Simulation summary

WS2, As substituting for S in a sheet, 1 in 24 by LDA → calculated largest spacing between adjacent energy levels near the Fermi level 1.737 eV, calculated ε(lowest unoccupied) − ε(highest occupied) 0.000 eV
(0001)-oriented alpha-Ga2O3 surface, film thickness 6.7 Å by r²SCAN → calculated electronic band gap 3.68 eV [measured: bulk Ga2O3 (α, corundum, R-3c): band gap 5.1 eV]
SrBi3 [Pm-3m], (111) surface, 8.6 Å film by vdW-DF-cx → E_surf 0.60 J/m^2
Hf2ZrS6 [C2/m], sheet, 2 layers by PBE+D3(BJ) (remark: doubtful) → electron effective mass 0.46 m0